Calculated properties

compound, space group, system, theory, remark, result
AlBAs₂, P4̄m2, "substitutional P impurity at the As site (next to 2 Al and 2 B), 1 in 16", HSE06, -, theoretical largest spacing between adjacent energy levels near the Fermi level 1.216 eV; theoretical E_gap (HOMO-LUMO) 1.216 eV
Ba2AuP, R3m, "S substituting for P, 1 in 7", PBEsol, doubtful, net spin magnetisation per cell 0.244 μB; maximum local spin moment 0.009 μB
Ga6AlN7, Cm, "neutral N vacancy (site 5 of 7), 28-atom cell, from the pure elements", HSE06, doubtful: it includes the strain energy of another functional's geometry, defect formation energy 4.1 eV
BaInTaO₅, C2/c, "neutral In on the Ta site, 32-atom cell, from the pure elements", r²SCAN, -, defect formation energy 9.6 eV
La3Se4, I-43d, "Br substituting for Se, 1 in 16", PET-OMat-S (machine-learned potential), -, substitution energy 0.7 eV
beta-MoSi2, P6222, "Cu substituting for Mo, 1 in 9", HSE06, -, theoretical E_gap (HOMO-LUMO) 0.000 eV
CoPtNi₂Si₅, P3m1, "(112̄0) slab, 7.5 Å film", r2SCAN+rVV10, -, electronic DOS in a window of about ±0.2 eV centered on the Fermi energy 0.418 states/eV per atom
ordered Ba₀.₅Ca₀.₅N₂, C2, "neutral Ca vacancy, 24-atom cell", OFR2, -, electronic DOS in a window of about ±0.4 eV centered on the Fermi energy 0.476 states/eV per atom
Nb₂CoSi₂, C2/m, "(0 1 0) slab, 5.5 Å film", PBEsol, -, surface energy γ 3.0 J m⁻²
CrAl3, P63/mmc, "(0001) surface, 9.1 Å film", TM, -, electronic DOS in a window of about ±0.2 eV centered on the Fermi energy 0.570 states/eV per atom; spin polarization near E_F 1.49 %; maximum local spin moment 2.464 μB
Y₃RhSi₃, P1̄, "neutral Si vacancy (next to 3 Rh, 1 Si and 5 Y), 28-atom cell, from the pure elements", PET-OMat-S (machine-learned potential), -, defect formation energy 2.5 eV
ZrSnO₄, C2/c, "(0 0 1) slab, 7.6 Å film", HSE06, -, mean distance to the closest neighbouring atom 2.040 Å; film thickness (nucleus to nucleus) 5.882 Å; minimum distance between any two atoms 2.018 Å
Nb₃WS₈, Cm, "substitutional vanadium impurity at the Nb site (site 2 of 3), 1 in 9", MS-PBEl, -, electronic DOS in a window of about ±0.4 eV centered on the Fermi energy 0.424 states/eV per atom; spin polarization near E_F -4.12 %; maximum local spin moment 1.479 μB
TiPd₃, I4/mmm, "(1 0 0) slab, 3.9 Å film", HSE06, -, vacuum work function 4.6 eV
SrLa₃Au₄, P4/mmm, "neutral Sr on the La site (site 3 of 3), 32-atom cell, from the pure elements", PET-OMat-S (machine-learned potential), -, defect formation energy 0.1 eV
ZrNb₂N₃, R32, "neutral Nb vacancy (site 1 of 2), 48-atom cell, from the pure elements", r2SCAN+SOC, doubtful: it includes the strain energy of another functional's geometry, defect formation energy 3.4 eV